Calculated properties

- hydroxylated (-111) surface of monoclinic HfO2 with 2.3 terminal and 2.3 bridging OH groups per nm², surface Hf atom (bonded to 6 O, and to N of the adsorbate; 1.5 Å below the adsorbate-free surface's top heavy atom; one of 2 alike) beside intact adsorbed SiH2(NEt2)2, adsorption density 0.57 nm⁻²: PBEsol ΔSCF on r²SCAN+rVV10 geometries (remark: its lab check passed, but had no case like this; less sure for a transition metal in a compound) ΔEB(Hf 4f7/2) relative to the substrate line 0.02 eV